Ti10N13 (C2/m) was studied in r²SCAN, where its D_calc equals 4.54 g/cm^3, its E_compound − E_competing phases equals 72 meV per atom, its cohesion energy equals 6.40 eV per atom and its total density of states (TDOS) at E_F equals 0.16 per eV per atom.

TiTa4N5 (P-62m) was studied in r²SCAN, where its D_calc equals 12.46 g/cm^3, its E_compound − E_competing phases equals 46 meV per atom, its cohesion energy equals 7.47 eV per atom and its total density of states (TDOS) at E_F equals 0.14 per eV per atom.

Within r²SCAN, Ni6Cd3Sn2 (C2/m) is found to have a D_calc of 8.92 g/cm^3, an E_compound − E_competing phases of 61 meV per atom, a cohesion energy of 3.47 eV per atom and a total density of states (TDOS) at E_F of 0.46 per eV per atom.

Within r²SCAN, NiCu2Sn3 (Cmmm) is found to have a D_calc of 8.22 g/cm^3, an E_compound − E_competing phases of 99 meV per atom, a cohesion energy of 3.66 eV per atom and a total density of states (TDOS) at E_F of 0.40 per eV per atom.